Calculated properties

[r2SCAN] Zn5PdY6 in Immm, no. 71: average Bader volume per Y atom = 17.2 Å^3, average Bader volume per Pd atom = 30.8 Å^3, average Bader volume per Zn atom = 26.9 Å^3
[r2SCAN+rVV10 shifted to the HSE06 gap] C35H30BrFN4O4 in P1, no. 1: long-wavelength refractive index = 1.74, electronic contribution to the dielectric constant = 3.04, 589 nm refractive index = 1.80, double refraction at long wavelengths = 0.199, birefringence at a wavelength of 589 nm = 0.259, Abbe's number = 16
[r2SCAN] CoMg2La3 in Cmmm, no. 65: unscreened intraband plasma energy = 3.11 eV, minimum unscreened ħω_p over polarizations = 2.70 eV, lowest plasmon energy ħω_pl = 10.31 eV, −ε′/ε″ (633 nm) = 0.46, solar absorptance αs (opaque) = 35 %, luminous transmittance T_lum for a 10 nm thin film = 25 %
[r2SCAN] Ga4AgPd3Y2 in P-4m2, no. 115: average Bader volume per Y atom = 16.4 Å^3, average Bader volume per Pd atom = 22.4 Å^3, average Bader volume per Ag atom = 20.3 Å^3, average Bader volume per Ga atom = 16.5 Å^3
[r2SCAN] Zn2Ni3Fe in P4/mmm, no. 123: reflectivity at 450 nm = 54 %, reflectivity at 550 nm = 59 %, reflectivity at 633 nm = 63 %, reflectivity at 650 nm = 64 %
[r2SCAN shifted to the HSE06 gap] AcY2K3O6 in C2/m, no. 12: direct absorption onset at α = 1 μm⁻¹ = 5.28 eV, computed offset of the absorption onset above the band gap = 0.30 eV, direct absorption onset at α = 10 μm⁻¹ = 5.77 eV, direct-transition absorption coefficient α(589 nm) = 0.00 per μm, photovoltaic efficiency limit of a 0.5 μm film from direct optical transitions = 0.0 %
[r2SCAN] half-Heusler FeVSb: L* = 74, a* value = 0.00, CIELAB yellow-blue coordinate b* = -7, C*ab = 7
[r2SCAN] RuFe3V4 in P4/mmm, no. 123: V 3d projected DOS at the Fermi level (states/eV per V atom) = 1.14, Fe 3d projected DOS at the Fermi level (states/eV per Fe atom) = 0.50, Ru 4d projected DOS at the Fermi level (states/eV per Ru atom) = 0.33
[r2SCAN] Rh3Si4 in Pnma: modulus of elasticity in shear = 101 GPa, Young's modulus of elasticity = 258 GPa, Poisson coefficient = 0.28, mass density = 7.04 g/cm3, inverse volume compressibility = 196 GPa, universal elastic anisotropy index = 0.19; vs experiment: density 7.075 g/cm³ (orthorhombic, X-ray density)
[r2SCAN] ScNa2Cs3F9 in P-3m1, no. 164: density of states at the Fermi level = 0.35 per eV per atom
[r2SCAN+rVV10] Cu2YTe3 in C2/m, no. 12: Y 4d projected DOS at the Fermi level (states/eV per Y atom) = 0.21, Cu 3d projected DOS at the Fermi level (states/eV per Cu atom) = 0.28, Te 5s projected DOS at the Fermi level (states/eV per Te atom) = 0.009, Te 5p projected DOS at the Fermi level (states/eV per Te atom) = 0.55
[r2SCAN+rVV10] TaRb2SCl5 in I4mm, no. 107: computed electronic band gap = 2.49 eV
[r2SCAN+rVV10] AuCuCs2Br2Cl4 in I4/mmm, no. 139: Cl-site Vzz = 26.1 ×10²¹ V/m², ηQ(Cl) = 0.05, magnitude of the Cl quadrupole coupling constant = 51.7 MHz, highest pure quadrupole resonance frequency of chlorine = 25.8 MHz
[r2SCAN] Remeika phase Sn13Rh4Sm3: E_form = -0.57 eV/atom
[r2SCAN+rVV10] Y2Se2S in C2/m, no. 12: Y–S nearest-neighbor distance = 2.61 Å, Y–Se nearest-neighbor distance = 2.79 Å
[r2SCAN+U] FeZn2SbO6 in P21/m, no. 11: atomic volume = 10.4 Å3/atom
[GW (G0W0@r2SCAN)] β-dipotassium ditelluride: computed minimum vertical gap between the valence and conduction bands = 2.25 eV, quasiparticle renormalization factor Z at the VBM = 0.75, quasiparticle weight at the conduction band minimum = 0.76, computed SOC-corrected band gap = 2.01 eV, computed lowest direct bandgap including spin-orbit interaction = 2.01 eV
[HSE06] ordered K0.5Na0.5InBr4 in I-4m2, no. 119: computed electronic band gap = 4.01 eV
[r2SCAN] PuZr2F11 in Ibam: E_form = -4.06 eV/atom
[r2SCAN+rVV10] KNaBeBr4 in P21/m: E_form = -1.59 eV/atom
[r2SCAN+U] CoCdLi2F6 in R3, no. 146: E_form = -2.70 eV/atom
[r2SCAN+U] VNbO4 in P2/c, no. 13: elastic tensor component C46 = 20.5 GPa
[r2SCAN] GaIrV6 in Pm-3, no. 200: absorptive part of the interband relative permittivity at 0.5 eV = 105, absorptive part of the interband relative permittivity at 0.75 eV = 63, absorptive part of the interband relative permittivity at 1 eV = 62, absorptive part of the interband relative permittivity at 1.25 eV = 60, absorptive part of the interband relative permittivity at 1.5 eV = 44, absorptive part of the interband relative permittivity at 2 eV = 31
[r2SCAN] BaYMg6 in P-6m2: 400–700 nm absorption cross section per volume of a sphere in water in the small-particle limit = 25 μm²/μm³, 700–1350 nm absorption cross section per volume of a sphere in water in the small-particle limit = 4.8 μm²/μm³